{"compound": "TiO2(101) (anatase, clean surface)", "system": "In atom (bonded to 3 C, and to O of the surface) of intact adsorbed InMe3, coverage 0.86 per nm²", "method": "PBEsol ΔSCF on r2SCAN+rVV10 geometries", "remark": "not checked against measurements", "In 3d5/2 binding energy shift relative to In bonded to 3 C in gas-phase trimethylindium [eV]": -1.56}
{"compound": "clean surface of Al2O3 in the amorphous phase", "system": "In atom (bonded to 2 C, and to O of the surface) of intact adsorbed InMe3, coverage 0.90 per nm²", "method": "r2SCAN ΔSCF on r2SCAN+rVV10 geometries", "remark": "not checked against measurements; one small patch, and a learned potential made the glass; partly dissociated, with a bond stretched by over 18%; at best metastable, as a reacted form is lower", "In 3d5/2 binding energy shift relative to In bonded to 3 C in gas-phase trimethylindium [eV]": 0.45, "ΔBE_initial(In 3d5/2) vs. In bonded to 3 C in gaseous InMe3 [eV]": 1.28, "indium 3d5/2 core-level shift, final-state component, relative to In bonded to 3 C in gaseous trimethylindium (TMIn) [eV]": -0.83}
{"compound": "hydroxylated monoclinic HfO2(-111) surface (2.3 terminal OH/nm², 2.3 bridging OH/nm²)", "system": "In atom (bonded to 3 Cl, and to 2 O of the surface) of intact adsorbed InCl3, coverage 0.76 per nm²", "method": "r2SCAN ΔSCF on r2SCAN+rVV10 geometries", "remark": "not checked against measurements", "In 3d5/2 binding energy shift relative to In bonded to 3 Cl in gas-phase InCl3 [eV]": -2.94, "initial-state In 3d5/2 chemical shift referenced to In bonded to 3 Cl atoms in the free InCl3 molecule [eV]": -1.64, "screening term in ΔE_B(In 3d5/2) relative to In bound to 3 Cl in InCl3(g) [eV]": -1.30}